Q: What does TPSS give for the Zr-Ta-Nb-Fe compound Zr₂TaNb₂Fe in C2/m, #12 (remark: doubtful: it includes the strain energy of another functional's geometry)?
A: The Zr₂Nb₃Fe–Zr₂Ta₃Fe mixing energy (R3̄m endmembers as reference) is 1.094 meV per atom.